1. ordered Mg0.5Cd0.5PbAs2 (No. 82): SevenNet-l3i5 (machine-learned potential) lowest zone-centre optic mode frequency (negative when imaginary) 43.92 1/cm
2. CaPdNiP2 (calcium palladium nickel phosphide) (No. 119): PBEsol average DOS within approximately ±0.2 eV of the Fermi level 0.416 states/eV per atom, arithmetic mean of the Voigt and Reuss shear moduli 60.65 GPa, aggregate Young's modulus Y (VRH) 157.3 GPa, C11 208.6 GPa, C12 63.46 GPa, C13 98.61 GPa
3. Cu3S3SeV (No. 160): r2SCAN unit-cell edge length a 7.748 angstrom, unit cell dimension c 9.222 angstrom, density 4.330 g/cc, average nearest-neighbor distance 2.248 angstrom, min. Cu–1NN distance 2.274 angstrom, d_max from Cu to its first coordination shell 2.732 angstrom
4. Pd-Cu-In compound Pd2Cu3In3 (No. 189): PBEsol compression modulus 121 GPa